Crystal  Space group  System  Theory  Remark  Result  experimental value
Ni3GeO5  C2/m  -  a learned potential, on a structure that the potential relaxed and DFT didn't  -  volume after relaxation with a machine-learning interatomic potential instead of DFT 9.88 Å³ per atom; MLIP formation energy (MLIP-relaxed structure, no DFT relaxation) -1.493 eV atom⁻¹; energy relative to competing phases from a machine-learning potential, on a geometry optimized with the potential but not with DFT 65 meV atom⁻¹  -
NaCdF<sub>3</sub>  Pna2<sub>1</sub>, orthorhombic  -  r2SCAN meta-GGA  -  formation enthalpy -2.66 eV atom⁻¹  -
K<sub>5</sub>Na<sub>7</sub>O<sub>6</sub>  C2, monoclinic  -  HSE06 hybrid DFT  -  calculated bandgap energy 3.25 eV  -
LuSF  P6<sub>3</sub>/mmc, hexagonal  -  HSE06 hybrid DFT  -  calculated smallest direct band-gap energy E<sub>g</sub>,dir 4.54 eV  -
NaCl-type GdS  -  -  r2SCAN meta-GGA  -  magnetic moment per atom 0.00 μB/atom  -
La<sub>5</sub>Te<sub>4</sub>I<sub>2</sub>  R-3m, rhombohedral  -  vdW-DF3-opt2  -  calculated bandgap energy 0.00 eV  -
SiO<sub>2</sub>  P-42<sub>1</sub>m, tetragonal  start: r²SCAN  GW (G₀W₀@r²SCAN)  -  calculated bandgap energy 9.83 eV  SiO2 (quartz, P3121): band gap = 9.0 eV (approximate)
WNiIr  P2<sub>1</sub>/m, monoclinic  -  r2SCAN meta-GGA  -  density 17.84 g/cm^3; E<sub>coh</sub> per atom 6.68 eV atom⁻¹; density of states at the Fermi energy 0.88 per eV per atom  -
Ba<sub>2</sub>CrWO<sub>6</sub>  I4/mmm, tetragonal  -  r²SCAN+U+rVV10  -  density 7.40 g/cm^3; E<sub>hull</sub> (compound itself excluded from the hull) 54 meV atom⁻¹  -
CsF  F-43m, cubic  -  r2SCAN meta-GGA  -  incompressibility 17 GPa  CsF (Fm-3m): bulk modulus = 25 GPa
Ag2PtI6  P-31m  -  HSE06 hybrid DFT  -  calculated bandgap energy 1.32 eV  -
LaScOSe<sub>2</sub>  P2<sub>1</sub>/m, monoclinic  start: r²SCAN  GW (G₀W₀@r²SCAN)  -  calculated bandgap energy 3.03 eV  -
Sr<sub>2</sub>MgBr<sub>6</sub>  R-3, rhombohedral  -  HSE06+D3  -  calculated smallest direct band-gap energy E<sub>g</sub>,dir 5.33 eV; density 4.11 g/cm^3; E<sub>hull</sub> (compound itself excluded from the hull) 59 meV atom⁻¹  -
AgAuF<sub>4</sub>  I4/mcm, tetragonal  -  HSE06 hybrid DFT  -  calculated bandgap energy 2.52 eV  -
GeOS  Pmc21  -  r²SCAN+D4  -  cell volume per atom 21.2 Å³ per atom  -
Li<sub>2</sub>NiP  P6<sub>3</sub>/mmc, hexagonal  -  r2SCAN meta-GGA  the magnetic order is undecided  magnetic moment per atom 0.05 μB/atom  -
Cu<sub>3</sub>TaTe<sub>3</sub>S  R3m, rhombohedral  -  HSE06 hybrid DFT  -  calculated smallest direct band-gap energy E<sub>g</sub>,dir 2.48 eV  -
Y3Mg3Al2Si  P-6  -  r2SCAN meta-GGA  -  incompressibility 64 GPa  -
Ge<sub>5</sub>As<sub>2</sub>Te  C2/m, monoclinic  -  r²SCAN+rVV10  -  formation enthalpy -0.01 eV atom⁻¹  -
Lu<sub>3</sub>InO<sub>6</sub>  Cmc2<sub>1</sub>, orthorhombic  -  HSE06 hybrid DFT  -  calculated smallest direct band-gap energy E<sub>g</sub>,dir 3.76 eV  -
TlCrF<sub>3</sub>  I4/mcm, tetragonal  gap: HSE06, wavelength: 589, thickness: 500  r²SCAN+U with independent particles and HSE06's gap, where absorption reaches 1 per μm  by direct transitions alone, 0.23 eV above the indirect gap  photon energy at which the absorption coefficient reaches 1 μm⁻¹ 2.67 eV  -
Li<sub>3</sub>Co<sub>5</sub>O<sub>8</sub>  R-3m, rhombohedral  -  r²SCAN+U  -  energy advantage of parallel spin alignment over the best alternative arrangement -108.1 meV per magnetic atom  -
RbCuMoS<sub>4</sub>  I-4, tetragonal  -  r2SCAN meta-GGA  -  cell volume per atom 25.8 Å³ per atom  -
Li<sub>3</sub>Ga<sub>2</sub>H<sub>8</sub>(BH<sub>4</sub>)  P1, triclinic  -  r2SCAN meta-GGA  -  density 1.61 g/cm^3; E<sub>hull</sub> (compound itself excluded from the hull) 21 meV atom⁻¹; E<sub>coh</sub> per atom 2.69 eV atom⁻¹  -